First-principles data

When face-centered cubic Al(111) on top of trigonal Ta₂C(01-11) is calculated with r2SCAN+rVV10, the work of separation is 3.02 J/m², the shortest distance across is 2.25 Å and the contact potential is -0.52 eV.
We ran r2SCAN+rVV10 with HSE06 band edges on Fm-3m Cu(111) on P21/m PbTi3O7(001) (remark: this method failed a lab check: a barrier's change between two metals on one substrate) and found that its electron barrier is 0.84 eV and its hole barrier is 2.44 eV.
We ran r2SCAN on a Pt₃Ir/a-SiO₂ stack (remark: a learned potential made the glass) and found that its effective work function is 5.147 eV, its work function of the parted electrode is 5.374 eV and its unrelaxed work of separation is 0.464 J/m².
When VCoSi on AlGaN2(000-1) is calculated with r2SCAN with HSE06 band edges (remark: this method failed its lab check), the electron barrier is 1.85 eV and the hole barrier is 2.34 eV.
When the Ag(001)–rock salt-structured KBr(110) interface is calculated with r2SCAN+rVV10, the spacing is 2.83 Å.
We ran r2SCAN+rVV10 on orthorhombic NiGe(001) on top of monoclinic Sc₂Si₂O₇(010) and found that its shortest distance across is 1.93 Å and its interface dipole is 1.51 eV.
When amorphous SiO₂/largely crystalline HfO₂ with a layer of V oxide at 10.9×10¹⁴ cations/cm² is calculated with r2SCAN with HSE06's opening (remark: a learned potential made the glass; this method failed its lab check), the calculated slab gap is 2.736 eV.
When As_Si at the TiN(001)/Si(001) interface (1.35×10¹⁴ per cm²) is calculated with HSE06 (remark: an idealized interface; the same calculation in r2SCAN failed its lab check), the electron barrier is 0.38 eV and the hole barrier is 0.77 eV.